HSE06 gives Hf₃PO (Cmcm) an energy of formation of -1.63 eV per atom.
LDA gives C₂H₈IN (C2/m) (at 4.5 gigapascals) a mean electron mass of 0.63 electron masses.
r2SCAN+D4 predicts that Cs₂HgSe₂ (C2/m) has an energy of formation of -1.00 eV per atom.
PET-OMAD-S (machine-learned potential) predicts that Mg3Hg5S8 (R3m) (at 1 GPa) has a volume of 23.8 Å³ per atom.
r²SCAN predicts that La2PdSb2 (P63/mmc) (at 1.5 GPa) has a volume of 28.8 Å³ per atom.
GLLB-SC gives SiP2O6F2 (P-3) (+1.5% biaxial strain in the (0001) plane) (remark: doubtful) a hole mass (harmonic mean over directions) of 3.115 m_e.
HSE06 gives Hf₅Os₄Co (P4/mmm) a volume of 16.8 Å³ per atom.
rev-vdW-DF2 predicts that Ca₂Li₂STeF₂ (P4mm) has an energy of formation of -2.47 eV per atom.
N12-SX predicts that KBaHgSb (P4/nmm) (remark: doubtful) has an extinction coefficient at 589 nm of 1.973.
PET-MAD-S 1.6 (machine-learned potential) predicts that HfZr₅C₆ (C2/m) has an energy of formation of -1.07 eV per atom.
PET-OMat-S (machine-learned potential) predicts that BaPtTeS₆ (P3̄1c) has a transverse speed of sound in a polycrystal of 1.884 km/s and an elastic Debye temperature of 209.4 K.
r²SCAN gives C14 Laves phase TaCo₂ a density of states within about 0.4 eV of the Fermi level of 1.336 states/eV per atom.
PET-OMat-S (machine-learned potential) gives MnFe₃Co₃Pt (P4mm) (remark: not the ground state) an energy of formation of -0.02 eV per atom.
r²SCAN predicts that GaAl3B2N6 (P3m1) (at 10 GPa) has a lattice constant a of 2.916 Å, a lattice constant c of 14.29 Å, a density of 4.045 g/cm³, a mean distance to the nearest neighbour of 1.705 Å, a shortest distance from N to its first shell of neighbours of 1.502 Å and a longest distance from N to its first shell of neighbours of 1.920 Å.
PET-MAD-S 1.6 (machine-learned potential) gives Hf₃Ir₂PdGaAl₂ (Amm2) a bulk modulus of 166 GPa.
r²SCAN gives IrNTe (P2₁/c) a bulk modulus of 191 GPa.
r2SCAN+rVV10 gives Ni₂AuAgSn₄ (P2/m) a computed band gap of 0.00 eV.
PBEsol predicts that SrCoNi3O8 (R-3m) has a bulk modulus of 99 GPa.
SevenNet-l3i5 (machine-learned potential) gives Mg6AgGa2 (P-62m) an elastic constant C44 of 13.94 GPa, a Poisson's ratio (Hill average) of 0.376, a longitudinal speed of sound in a polycrystal of 4.162 km/s, a transverse speed of sound in a polycrystal of 1.856 km/s and an elastic Debye temperature of 228.7 K.
vdW-DF2 gives HfSeH₂ (R3m) a bulk modulus of 94 GPa.
MACE-MPA-0 (machine-learned potential) gives B₂PAs (R3m) (-1.2% biaxial strain parallel to (101̄0)) an energy relative to the unstrained cell of 4.046 meV/atom and a mean in-plane stress, positive in tension of -4.296 GPa.
vdW-DF2 gives Hf2TiIrO8 (C2/m) (-4.5% biaxial strain in the (001) plane) a density of states within about 0.4 eV of the Fermi level of 0.377 states/eV per atom, a spin polarisation near the Fermi level of -35.84 % and a largest spin moment on one atom of 0.590 μB.
EAM (force field) predicts that ordered Mo₀.₅W₀.₅Co₂Ni (Cmmm) (remark: doubtful: it relaxed to a cell whose proportions differ from the given one's by over 8%) has a volume of 12.1 Å³ per atom.
r2SCAN+rVV10 gives Ru₃Si (Fm3̄m) a net moment of 0.76 μB per atom.
r²SCAN predicts that YPdAl5 (P4/mmm) (-0.5% uniaxial strain along [100]) has a lattice constant c of 6.885 Å, a density of 4.317 g/cm³, a mean distance to the nearest neighbour of 2.673 Å, a shortest distance from Y to its first shell of neighbours of 2.972 Å, a longest distance from Y to its first shell of neighbours of 3.037 Å and a mean transverse strain of 0.078 %.
LDA predicts that In₂Se₅ (Cc) (-3% uniaxial strain parallel to [100]) has a mean electron mass of 0.26 electron masses.
MS-B86bl gives YCuO3 (R-3c) a computed band gap of 0.00 eV.
SevenNet-0 (machine-learned potential) gives ordered TaSb₀.₅As₀.₂₅P₀.₂₅ (P3̄m1) a lowest optical phonon at the zone centre (negative if imaginary) of 43.63 cm⁻¹.
r2SCAN+D3(BJ) gives LaZnPTe (R3̄m) (remark: doubtful: the gap is so narrow that the bands may be crossed or inverted) a computed band gap of 0.11 eV.
GAM predicts that SrNiMnGe₂ (I4̄m2) (-0.5% biaxial strain parallel to (110)) has a net moment of 0.71 μB per atom.
PET-OMat-S (machine-learned potential) predicts that Sc₄Ag₂HgAl (R3̄m) has a bulk modulus of 78 GPa.
r²SCAN gives Ag₂ZnCl₄ (Aem2) (remark: doubtful: it includes the strain energy of another functional's geometry) an energy relative to the I-4 order of 31.98 meV/atom.